{"compound": "LaAgTeSe", "space_group": "P21/c", "method": "r2SCAN+rVV10", "electric field gradient (EFG) Vzz at tellurium nuclei [×10²¹ V/m²]": 20.3, "quadrupole asymmetry parameter for tellurium": 0.72, "electric field gradient (EFG) Vzz at selenium nuclei [×10²¹ V/m²]": 7.35, "quadrupole asymmetry parameter for selenium": 0.53}